Computed values

HSE06 gives the N<sub>O</sub>–F<sub>O</sub> pair in HfZrO<sub>4</sub> (HZO) [Pc] (polar orthorhombic phase, Hf and Zr in alternate (001) planes, charge +1, spin 1/2, on the O site with 1 Hf and 2 Zr at a mean 2.11 Å and the O site with 2 Hf and 1 Zr at a mean 2.11 Å, about C1 symmetry, nucleus: Hf with 1 N at 2.11 Å and 6 O at 2.12 to 2.23 Å, 2.11 Å from the atom with the most spin) (remark: this charge is never the stable one; the isotropic part lacks core polarization) a hafnium-177 hyperfine interaction tensor eigenvalue closest to zero of -23.9 MHz, a ¹⁷⁷Hf HFC principal value A<sub>ii</sub> (second largest in magnitude) of -25.5 MHz and a largest-magnitude principal value of the ¹⁷⁷Hf hyperfine tensor of -26.3 MHz.